Calculated properties

GaCs2Sb2 (space group Pnma)
functional: r²SCAN+rVV10
stiffness matrix element C44: 7.2 GPa
stiffness matrix element C55: 8.4 GPa
stiffness matrix element C66: 7.2 GPa

MnCeRb2O4 (space group P2/m)
functional: r²SCAN+U
rigidity modulus: 36.1 GPa
Young's modulus: 94.3 GPa
Poisson coefficient: 0.31
ρ_calc: 5.38 g/cm³
B: 81.2 GPa
universal anisotropy index A^U: 0.44